Calculated properties

| crystal | case | method | remark | initial-state Bader charge of Ru (no core hole) [e] | net Bader charge of the core-ionized ruthenium atom, core-hole charge included [e] |
|---|---|---|---|---|---|
| Ru(0001) with a quarter monolayer of atomic oxygen adsorbed at hcp hollows in a (2×2) arrangement | surface Ru atom (bonded to O and 9 Ru, and to C and F of the adsorbate; 1.0 Å below the adsorbate-free surface's top heavy atom) beside reacted CF2 (split into CF (on Ru) and F (on Ru)), coverage 0.99 per nm² | r2SCAN on r2SCAN+rVV10 geometries | other products may be lower | 0.50 | 0.15 |